DFT results

At the r2SCAN level, fcc Ni shows a net magnetic moment of 0.7 μB per atom. In the lab, it shows a saturation moment per atom of 0.6 μB (bulk value).
According to PBE, Ca6Mn2Sn7 (C2/m) has a net magnetic moment of 0.5 μB per atom.
At the LAK level, Co3RuSi4 (R3) (uniaxial strain ε = -4.5% along [1-100]) shows a net magnetic moment of 0.2 μB per atom.
According to LDA (VWN), Fe2Ni (P-3m1) has a net magnetic moment of 1.7 μB per atom.
At the PBEsol level, O6RuSr2Ti (I4/m) ((001)-plane biaxial strain: +2.4%) shows a net magnetic moment of 0.2 μB per atom.
According to PBE+U, FeO6Pb2Ta (P4/mmm) (sheared by +1.8% between the [110] and [001] axes) (remark: not the ground state) has a net magnetic moment of 0.5 μB per atom.
At the PBE level, AgAs2CuMn2 (Pm) (uniaxial strain ε = -0.75% along [100]) shows a net magnetic moment of 0.0 μB per atom.
According to LDA, HfMo2ReS8 (P3m1) has a net magnetic moment of 0.0 μB per atom.